Simulation summary

| Formula | System | Theory | Remark | ΔE_rxn (species adsorbed separately) [eV] |
|---|---|---|---|---|
| adsorbed CH₃CH → adsorbed CH₃C + adsorbed H on θ-CuAl₂(101) with Al/Cu termination | - | rev-vdW-DF2 | not checked against measurements | 0.43 |
| elementary step CH₃CH₂I* ⟶ C₂H₅* + I* on a Ru(0001) surface precovered with 2,4-dimethylpentadienyl (C7H11) at 1.3 nm⁻² | 1.59 nm² cell, dmpd: 2,4-dimethylpentadienyl | rev-vdW-DF2 | not checked against measurements | -1.55 |
| the reaction CH3CH(CH3)NCCH3* → CH3CH(CH3)NCCH2* + H* on Al/Cu-terminated η2-CuAl(001) (axes b < c < a) | - | rev-vdW-DF2 | not checked against measurements | 0.15 |
| reaction OCHCH₂CO* + O* → OCCH₂CO* + OH* on the Ir(100) surface | - | RPBE//rev-vdW-DF2 | not checked against measurements | -0.58 |
| elementary step HCOOH* + I* ⟶ HCOO* + HI* on I-precovered Mo(321) at 5.4 I per nm² | simulation cell of 1.11 nm² in the surface plane | RPBE//rev-vdW-DF2 | not checked against measurements; the layer rearranges into a higher form than its reference, and a lower one may exist | -0.25 |
| the reaction CH3CH2I* → CH2CH2I* + H* on Rh(111) precovered with 6.0 Cl per nm² | 1.01 nm² cell | RPBE//rev-vdW-DF2 | not checked against measurements | 1.19 |
| the reaction SiH3N(CH3)2* → N(CH3)2* + SiH3* on Si-terminated C54-TiSi2(111) precovered with 8.8 Si per nm² | 1.36 nm² cell | optB88-vdW//rev-vdW-DF2 | not checked against measurements | -0.21 |